compound & symmetry & system & method & remark & substitution energy [eV] \\
\hline
HfRh3 & Pm-3m & Zr substituting for Hf, 1 in 8 & MACE-MPA-0 (machine-learned potential) & - & 0.28 \\
trigonal Ti$_3$Co$_3$Ge$_2$Si & P3 & Al replacing Ge (next to 6 Co and 3 Ti), 1 out of 6 & DFT-LDA & doubtful: it includes the strain energy of another functional's geometry & 0.52 \\
WSSe & P3m1 & As substituting for S (site 1 of 4), 1 in 16 & rev-vdW-DF2 & doubtful: it includes the strain energy of another functional's geometry & 2.13 \\
trigonal WMoSe$_4$ & P-3m1 & Sb replacing W, 1 out of 6 & PET-OMat-S (machine-learned potential) & doubtful: it includes the strain energy of another functional's geometry & 4.02 \\
ScBi2FeO6 & R3 & Sn substituting for Fe, 1 in 4 & DFT (PBEsol) & not the ground state; doubtful & -0.99 \\
Al7P2As5 & R3m & Sn substituting for As (site 4 of 5), 1 in 15 & DFT (PBEsol) & doubtful: it includes the strain energy of another functional's geometry & 2.41 \\
chalcopyrite CuGaTe$_2$ & - & Se replacing Te, 1 out of 16 & PET-OMat-S (machine-learned potential) & - & -0.26 \\
β-HfNI & - & Y replacing Hf, 1 out of 8 & BLYP & doubtful: it includes the strain energy of another functional's geometry & -0.05 \\
half-Heusler TaRuSb & - & Mo replacing Ta, 1 out of 8 & DFT (PBEsol) & doubtful & 1.43 \\
orthorhombic WMo$_3$N$_4$ & Fmm2 & O replacing N (next to 5 Mo and 1 W), 1 out of 12 & DFT (PBEsol) & - & -0.13 \\
SnGe2SiO8 & Cmm2 & Ga substituting for Ge (site 1 of 2), 1 in 4 & MACE-MPA-0 (machine-learned potential) & - & 0.25 \\
hexagonal TiSeTe & P-6m2 & Sb replacing Te, 1 out of 8 & optB88-vdW & doubtful: it includes the strain energy of another functional's geometry & 1.21 \\